Task: estimate the a learned potential, Reuss's bound at 300 K, on a structure that the potential relaxed and DFT didn't result for orthorhombic NiSi4P3 (Pmm2).
Answer: Reuss bulk modulus at 300 K by a learned potential 107.3 GPa

Task: estimate the optB86b-vdW result for orthorhombic TlIn3Br4 (Pmmn).
Answer: energy of formation -0.73 eV/atom

Q: What does r2SCAN+rVV10 give for rhombohedral TlICl (R-3m)?
A: The energy of formation is -0.72 eV/atom.

Q: What does r2SCAN+rVV10 give for hexagonal ordered Na0.5Li1.5Pt (P-6m2)?
A: The width of the hyperbolic range of photon energy is 0.51 eV, the chroma C* is 6, the lightness L* is 77, the redness a* is -4, the yellowness b* is -4 and the least plasma energy over polarisations is 3.63 eV.

Q: What does DFT (PBEsol) give for tetragonal ordered Mg0.5Cd0.5Pt (P4/mmm)?
A: The resistivity at 300 K of a square wire 8 nm wide is 14.7 μΩ cm.

Task: estimate the PBEsol, harmonic result for tetragonal ThIrSi3 (I4mm) (element: Ir).
Answer: lowest optical phonon at Γ (negative if imaginary) by PBEsol 93 cm⁻¹, highest phonon at Γ without the LO shift by PBEsol 402 cm⁻¹, lowest phonon among the waves that double the cell (negative if imaginary) by PBEsol 69 cm⁻¹, most imaginary phonon (negative, or 0 if there is none) by PBEsol 0 cm⁻¹, top of the phonon spectrum by PBEsol 445 cm⁻¹ and mean phonon frequency by PBEsol 221 cm⁻¹

Q: What does rev-vdW-DF2 give for orthorhombic AcSbTe2 (Amm2)?
A: The volume is 34.2 Å³/atom.

Task: estimate the r2SCAN meta-GGA result for SmRuGe (Pnma) (remark: 4f moments left out).
Answer: net moment 0.00 μB/atom

Q: What does DFT (PBEsol) give for cubic Laves phase SrPd2 (Fd-3m) (wavelength: 633, thickness: 10)?
A: The least plasma energy over polarisations is 3.10 eV, the ratio of the second-greatest to the greatest of the three principal plasma energies is 1, the reflectance at 633 nm is 63 %, the plasmonic quality −ε1/ε2 at 633 nm is 0.27, the lightness L* is 80 and the redness a* is 1.

Task: estimate the r2SCAN+rVV10 result for TmAgS2 (Pmc21).
Answer: energy of formation -1.36 eV/atom

Task: estimate the DFT (PBE) result for cubic LiMg2Ga (Fm-3m).
Answer: net moment 0.00 μB/atom

Q: What does DFT (PBEsol) give for tetragonal SrIr2Si2 (I4/mmm)?
A: The phonon-limited resistivity at 300 K is 14.6 μΩ cm.

Task: estimate the G0W0 with spin-orbit coupling result for orthorhombic KBr3 (Pnnm).
Answer: calculated band gap 4.59 eV

Task: estimate the r2SCAN+rVV10 result for cubic Li3CuCl4 (Pm-3m).
Answer: density-of-states mass of the electrons 0.35 mₑ, electron mass in the lightest direction 0.35 mₑ, electron mass in the heaviest direction 0.35 mₑ, electrons' distance to the next band at their edge 2.97 eV, density-of-states mass of the holes 5.67 mₑ and hole mass in the lightest direction 1.04 mₑ

Task: estimate the r2SCAN meta-GGA result for orthorhombic Li2Mg2HgCd5 (Amm2).
Answer: energy above competing phases 20 meV/atom and states at Fermi level 0.26 per eV per atom

Task: estimate the DD-RSH-CAM with spin-orbit coupling result for rhombohedral AgNO3 (R3c).
Answer: calculated excess of the least direct gap over the band gap by DD-RSH-CAM 0.19 eV